When an O atom (bonded to 2 Ga; to 3 Ga without the defect; 2.49 Å from the defect) at an O vacancy (charge +2; the missing O was bonded to 2 Ga; nearest metals Ga at 2.5 Å, Ga at 2.9 Å, Ga at 3.2 Å, Ga at 3.4 Å and Ga at 3.6 Å) in amorphous Ga2O3 is calculated with r²SCAN (remark: not checked against measurements; a learned potential made the glass; includes a lasting rearrangement of the glass; without the cell's charged background, about 0.2 eV higher per unit of positive charge; with the core hole its sign may differ), the initial-state O 1s core-level binding energy shift relative to the O average in the defect-free film is -1.05 eV and the O 1s BE shift (initial state only, same atom, defective minus pristine) is -0.72 eV.